Calculated properties

crystal; symmetry; system; method; remark; resonant phonon-scattering frequency [THz]
3C-SiC; F-43m; K on Si's site, charge +1, 2 unpaired electrons; PBEsol (partly with r²SCAN force constants) + T-matrix; "not checked against measurements; the defect's scattering is probably a little low; a weak resonance can come from the cell's size; leaves out scattering by the defect's spin or reorientation"; 3.1